DFT results

| Compound | Case | Theory | Remark | Result |
|---|---|---|---|---|
| wurtzite GaN with 4.17% Zn and 2.08% Ta on the cation sublattice | stress-free, one quasi-random Ga45Zn2TaN48 cell | r²SCAN+rVV10 | not checked against measurements | κ_⊥ (static, perpendicular to c, fixed strain) 9.85; low-frequency dielectric constant for E ∥ c, clamped cell 11.02 |
| a single W adatom on Ru(0001) with Ni in a quarter of its top layer | - | transition-state theory on PBEsol with r²SCAN+rVV10's prefactor | not checked against measurements; the added element's arrangement is assumed | hop frequency per pathway in the easiest direction at 25 °C 0.026 s⁻¹; hop frequency per pathway in the easiest direction at 100 °C 17 s⁻¹; hop frequency per pathway in the easiest direction at 250 °C 27000 s⁻¹; hop frequency per pathway in the easiest direction at 400 °C 1.6e+06 s⁻¹ |
| gas-phase dissociative ionization e⁻ + AlH(OMe)2 → Al(OMe)2 + H⁺ + 2 e⁻ | - | r²SCAN-D4//ωB97X-D3(BJ) | not checked against measurements | thermodynamic energy threshold E_thr at 0 K 17.09 eV |
| In-substituted bare GaN(10-10) (single In, nearest same-type top-layer site not bonded to the reaction site) | reaction NH3(g) → NH2* + H* (dissociative adsorption; NH2 goes to the Ga atom and H to the N atom) at two bonded surface atoms (bare Ga and bare N), 1.32 nm² cell | rev-vdW-DF2//r²SCAN+rVV10 | not checked against measurements; the adsorbed state is at another site | precursor-state adsorption energy before reaction (negative = bound) -1.53 eV |
| aqueous Y(OH)2(H2O)-OSi(OH)3 | before any attack on the bond shown by the dash | B3LYP-D4/C-PCM | - | Y–O(leaving group) distance 2.156 Å |
| O at the Σ13(431)[-111] symmetric tilt GB in bcc Mo | interstitial, 0.99 solute atoms per nm² | r²SCAN + Landauer transport | this method missed its lab check on pure metals' clean boundaries; may not be converged | Δγ_GB (specific resistance change from the clean GB) 0.012 fΩ m²; AR 0.822 fΩ m²; average electron reflection coefficient 49.4 %; ballistic Landauer conductance per unit area 0.6003 ×10¹⁵ S/m² |
| non-crystalline InGaZnO4 carrying 6.9 OH per nm² of surface | C atom (in C6H17N2OZr; bonded to 3 H and N; one of 2 alike) of the adsorbed product of the step O-Zr(NEtMe)3* + H2O → O-Zr(NEtMe)2(OH)* + HNEtMe (earlier: Zr(NEtMe)4 binds at O-H and loses NEtMe as HNEtMe), coverage 0.86 per nm² | r²SCAN ΔSCF on r²SCAN+rVV10 geometries | its lab check passed, but had no case like this; one small patch, and a learned potential made the glass; the surface is metastable, as it has a lower form; the product may have lower forms | carbon 1s ionisation energy referred to the adsorbate-free surface's vacuum level after calibration against a single measured line 290.48 eV |
| dried amorphous SiO2, with strained, exposed Si and 1.4 free OH per nm² | C atom (bonded to 2 H and 2 C) of intact adsorbed (2,4-dimethylpentadienyl)(ethylcyclopentadienyl)ruthenium, coverage 0.69 per nm² | PBEsol ΔSCF on r²SCAN+rVV10 geometries | its lab check passed, but had no case like this; one small patch, and a learned potential made the glass; the surface is metastable, as it has a lower form | carbon 1s ionisation energy referred to the adsorbate-free surface's vacuum level after calibration against a single measured line 292.20 eV |
| initially bare Ir(111), after adsorbing 1.3 N per nm² | reaction N(g) → N(surface), 0.76 nm² cell | RPBE//r²SCAN+rVV10 | r2SCAN+rVV10 missed its lab check | coverage-averaged reaction energy, 0 → this coverage -4.90 eV |
| Heusler Cu2ScAl | r2SCAN structure | LAK + Boltzmann transport with a constant mean free path | the same calculation in r2SCAN missed its lab check | ordinary Hall coefficient R_0 in the weak-field limit at 295 K (negative for electron-like carriers) 2.86 ×10⁻¹⁰ m³/C |
| decomposition of surface-bound CH3NCH to surface-bound CH3N and CH on silicon-terminated NbSi2(10-12) | - | rev-vdW-DF2 | this method missed its lab check | activation barrier relative to the adsorbed reactant 0.65 eV |
| non-crystalline In–Ga–Zn oxide with [In]:[Ga]:[Zn] = 2:1:2 | O atom (bonded to 3 In and 1 Zn; 3.52 Å from the defect) at an O vacancy (charge 0; the missing O was bonded to 1 In, 1 Ga and 1 Zn; nearest metals Zn at 1.7 Å, In at 1.8 Å, Ga at 2.4 Å, Zn at 2.9 Å and In at 3.2 Å) | DFT-r2SCAN | not checked against measurements; a learned potential made the glass; with the core hole its sign may differ | O 1s XPS binding energy shift (initial-state approximation) referenced to the mean of all O sites in the defect-free film -0.35 eV; initial-state O 1s core-level binding energy shift relative to the same atom in the defect-free structure -0.06 eV |
| antimony–xenon neutral-atom pair in isolation | lowest electronic state found, relative to the separate atoms | scalar-relativistic LDA | not checked against measurements | interatomic potential energy U(r) at r = 0.35 Å 9871.9 eV; interatomic potential energy U(r) at r = 0.4 Å 6923.5 eV; interatomic potential energy U(r) at r = 0.45 Å 4983.9 eV; interatomic potential energy U(r) at r = 0.5 Å 3680.6 eV; interatomic potential energy U(r) at r = 0.6 Å 2060.4 eV; interatomic potential energy U(r) at r = 0.7 Å 1224.2 eV |
| zincblende aluminum phosphide | O_P, charge -1, O relaxed off the site, no free-carrier scattering, 1e20 defects/cm³, 300 K, relaxation-time approximation | PBEsol (partly with r²SCAN force constants) + T-matrix and Boltzmann transport | the same calculation in r2SCAN missed its lab check on dopants that give free carriers; the defect's scattering is probably a little low | upper cutoff frequency for 50% of the cumulative phonon thermal conductivity 1.9 THz; phonon mean free path at 50% cumulative thermal conductivity 370 nm |
| Cu(100), with half a layer of Cl in fourfold hollows (c(2×2)) | reaction SiMe3(NMe2) → C5H14NSi* + H* (by C-H scission, on the surface's metal atoms; SiMe3(NMe2) = (dimethylamino)trimethylsilane), 1.01 nm² cell, gas at 10 Pa | transition-state theory on optB88-vdW//r²SCAN+rVV10 | r2SCAN+rVV10 missed its lab check on sticking probabilities; assumes that the H is carried off | log10(net TOF / s⁻¹) at 150 °C, without competing reactions -10.2; log10(net TOF / s⁻¹) at 250 °C, without competing reactions -8.5; log10(net TOF / s⁻¹) at 350 °C, without competing reactions -7.4; log10(net TOF / s⁻¹) at 450 °C, without competing reactions -6.5 |
| an isolated pair of neutral Ga and Bi atoms | lowest electronic state found | scalar-relativistic r²SCAN | - | energy of the HOMO with the atoms 0.35 Å apart -3.49 eV; energy of the HOMO with the atoms 0.4 Å apart -5.10 eV; energy of the HOMO with the atoms 0.45 Å apart -2.84 eV; energy of the HOMO with the atoms 0.5 Å apart -1.75 eV; energy of the HOMO with the atoms 0.6 Å apart -2.53 eV; energy of the HOMO with the atoms 0.7 Å apart -2.46 eV |